Computed values

HgCu2SiTe3S (space group Pc) | HSE06 hybrid DFT | mass per unit volume 6.139 g cm⁻³ | mean NN distance 2.408 Å | cell parameter a 6.905 Å | cell length b 7.143 Å | c-axis lattice parameter 10.84 Å | β angle of the conventional unit cell 128.8 degrees
GaCo3 (space group I4/mmm) | DFT (PBEsol) | mass per unit volume 9.200 g cm⁻³ | mean NN distance 2.482 Å | cell parameter a 3.617 Å | avg. NN distance at the Co site (12 neighbors) 2.508 Å
SnTl2Se3 (space group P-1) | DFT (PBEsol) | mass per unit volume 7.216 g cm⁻³ | mean NN distance 2.733 Å | cell parameter a 6.470 Å | cell length b 7.181 Å | c-axis lattice parameter 7.957 Å | avg. NN distance at the Sn site (4 neighbors) 2.561 Å; vs experiment: SnTl2Se3 (orthorhombic, Pnma): density 7.2 g/cm³ (calculated from lattice parameters, X-ray)
murdochite-type MnMg6O8, [001] axis strained uniaxially by +0.5% | DFT (PBEsol) | mass per unit volume 3.720 g cm⁻³ | mean NN distance 2.007 Å | shortest center-to-vertex distance in the O coordination polyhedron 1.911 Å | maximum first-shell bond length around oxygen 2.109 Å | mean transverse strain ε_trans -0.116 %
AlLa4SiNO8 (space group P21/c) | DFT (PBEsol) | mass per unit volume 5.417 g cm⁻³ | mean NN distance 1.969 Å | cell parameter a 8.033 Å | cell length b 10.89 Å | c-axis lattice parameter 11.26 Å | β angle of the conventional unit cell 110.4 degrees
Ru5Ni3 (space group Im-3m) | r2SCAN meta-GGA | mass per unit volume 11.16 g cm⁻³ | mean NN distance 2.544 Å | cell parameter a 5.875 Å | avg. NN distance at the Ni site (8 neighbors) 2.544 Å
NiCoRu2Sr4Si4 (space group Aem2) | r2SCAN meta-GGA | mass per unit volume 4.476 g cm⁻³ | mean NN distance 2.605 Å | cell parameter a 8.119 Å | cell length b 8.103 Å | c-axis lattice parameter 17.65 Å
PbInIO6 (space group P312) | r2SCAN meta-GGA | mass per unit volume 6.726 g cm⁻³ | mean NN distance 1.996 Å | cell parameter a 5.435 Å | c-axis lattice parameter 5.259 Å | avg. NN distance at the In site (6 neighbors) 2.168 Å
Ni4CoPtFe2 (space group P4/mmm) | DFT (PBEsol) | mass per unit volume 11.04 g cm⁻³ | mean NN distance 2.480 Å | cell parameter a 3.552 Å | c-axis lattice parameter 7.157 Å | avg. NN distance at the Co site (12 neighbors) 2.484 Å
Rb2CdPbTe4 (space group P4/nbm) | r2SCAN meta-GGA | mass per unit volume 5.515 g cm⁻³ | mean NN distance 3.110 Å | cell parameter a 8.933 Å | c-axis lattice parameter 7.554 Å
Cu4IrTi (space group F-43m), (001) plane strained biaxially by -1.2% | r2SCAN meta-GGA | mass per unit volume 11.14 g cm⁻³ | mean NN distance 2.469 Å | shortest center-to-vertex distance in the Cu coordination polyhedron 2.332 Å | maximum first-shell bond length around copper 2.364 Å | relative change in the (001) interplanar spacing 1.074 %
In3Co3Pd4Ni2 (space group P3m1) | r2SCAN meta-GGA | mass per unit volume 9.972 g cm⁻³ | mean NN distance 2.589 Å | cell parameter a 4.370 Å | c-axis lattice parameter 10.72 Å | mean distance between the Co site and its first-shell neighbors 2.797 Å